First-principles data

compound	space group	system	method	result
VO2	Pnnm	on the lattice of MnO2	r²SCAN	net magnetic moment μ 0.0 μB per atom
rhombohedral ordered ScIn0.5Ga0.5O3	R3, no. 146	+1.5% biaxial strain in the (0001) plane	PW91	average electron effective mass 0.43 m_e